[r²SCAN+rVV10] ordered Sn₀.₅Ge₀.₅Se₀.₂₅Te₀.₇₅ (space group Pm): d_min(Ge–first shell) = 2.512 Å, longest Ge–neighbour distance in the first coordination sphere = 2.794 Å
[HSE06] Ge4SeTe3 (space group Pm): d_min(Ge–first shell) = 2.595 Å, longest Ge–neighbour distance in the first coordination sphere = 3.432 Å